Calculated properties

BaKAs (space group F-43m), lattice fixed to that of KBaP by DFT (LDA) -> calculated bandgap energy 0.9 eV
PtPbBaO3 (space group C2/m) by DFT (r2SCAN) -> calculated bandgap energy 0.4 eV
LiPtTi4 (space group P4/mmm) by rev-vdW-DF2 -> calculated bandgap energy 0.0 eV
thortveitite-type indium disilicate, -1.6% uniaxial deformation along [010] by r2SCANh (remark: doubtful: the step to a band edge, which was taken from another method's bands, may not hold here) -> calculated bandgap energy 4.6 eV
Mg3RbCs2H9 (space group R-3m), -1% uniaxial deformation along [11-20] by DFT (PBEsol) -> calculated bandgap energy 2.7 eV
HgHfCl6 (space group R-3), +3% uniaxial strain along [0001] by r2SCAN+D3(BJ)-ATM -> calculated bandgap energy 2.5 eV
ordered GaP0.4As0.4Sb0.2 (space group R3m) by hybrid DFT (HSE06) -> calculated bandgap energy 0.5 eV
Ir8MnTi (space group P4/m) by AM05 -> calculated bandgap energy 0.0 eV
GaAgNiSr (space group R3m), lattice fixed to that of SrNiCuGa by LDA (VWN) -> calculated bandgap energy 0.0 eV
SnCd2Ti (space group P4/mmm) by LAK -> calculated bandgap energy 0.0 eV
Al3AsSb2 (space group P3m1), P = 2 GPa by MS-PBEl -> calculated bandgap energy 0.9 eV
Al8Rh3Ni (space group Pm-3m) by hybrid DFT (HSE06) -> calculated bandgap energy 0.0 eV